Calculated properties

| crystal | symmetry | system | theory | remark | result |
|---|---|---|---|---|---|
| hexagonal zirconium diselenide (ZrSe2) | P6_3mc | two-dimensional structure, 1 monolayer | HSE06+D3 | - | energy of cleavage 0.23 J/m2 |
| Ta2Nb2W7Mo | P3m1 | neutral Nb vacancy (14-fold site), 36-atom cell | r2SCAN meta-GGA | - | DOS near E_F (about ±0.4 eV) 0.532 states/eV per atom |
| Pt3Hf2S7Se3 | - | neutral Pt-on-Hf antisite defect (next to 1 S and 5 Se) in a sheet, 30 atoms per supercell | HSE06 hybrid DFT | doubtful | electron affinity χ 4.50 eV |
| cubic SnMoNb6 | Pm-3 | neutral Nb-site vacancy, 32 atoms per supercell | GGA-PBEsol | - | DOS near E_F (about ±0.4 eV) 0.855 states/eV per atom |
| cubic AlCoMn2 | F-43m | Cd substitutional on Mn (next to 4 Co and 4 Mn), substituted fraction x = 1/16 | r2SCAN+rVV10 | doubtful: the run may have ended in a false, metastable or unconverged electronic or spin state | net μ_spin per cell 59 Bohr magnetons; maximum spin magnetic moment on a single atom 3.606 Bohr magnetons |
| monoclinic ordered MgAl0.5Ga1.5O4 | Cm | - | r2SCAN meta-GGA | - | volume per atom 10.0 Å³ per atom |
| orthorhombic AlAuS2 | Ibam | - | DFT-LDA | - | calculated band gap E_g 1.37 eV |
| LaRuCoB2 | I-4m2 | neutral B-on-Ru antisite, 25-atom cell, from the pure elements | r2SCAN-L | doubtful: it includes the strain energy of another functional's geometry | formation energy E_f 2.47 eV |